Crystal & Symmetry & Theory & Remark & Average electron effective mass [mₑ] \\
\hline
TiSiN$_{2}$O & P2$_{1}$ & DFT-PBE & doubtful & 3.80 \\
Li3NbTe3S & R3m & DFT-PBEsol & - & 1.39 \\